Computed values

r2SCAN+U predicts that Co2(PO4)(OH) (Cc) has an energy of formation of -1.76 eV/atom.

r²SCAN gives BeTe (P-3m1) an energy of formation of -0.37 eV/atom.

r2SCAN+rVV10 predicts that Mg2AlSbN4 (Pc) has an energy of formation of -0.87 eV/atom.

r²SCAN gives Li2Cu2HfS4 (R-3m) an energy of formation of -1.13 eV/atom.

GGA-PBE predicts that EuTe (P63/mmc) has an energy of formation of -1.67 eV/atom. In the lab, EuTe (Fm-3m) shows a formation enthalpy of -389.9 kJ/mol.

r²SCAN predicts that Na5RhSb2 (Ibam) has an energy of formation of -0.34 eV/atom.

r²SCAN predicts that Lu3Rh3As2 (P-62m) has an energy of formation of -1.18 eV/atom.

GGA-PBE predicts that TiH2(BH4) (Pban) has an energy of formation of -0.10 eV/atom.

r²SCAN gives TiV2Sn (Fm-3m) an energy of formation of -0.32 eV/atom.

r²SCAN predicts that Na5AuI4 (I4/mmm) has an energy of formation of -1.20 eV/atom.

r²SCAN predicts that Cs2BaSnTe4 (I-42m) has an energy of formation of -1.16 eV/atom.

r2SCAN+rVV10 gives WMo2S4 (C2/m) an energy of formation of -0.66 eV/atom.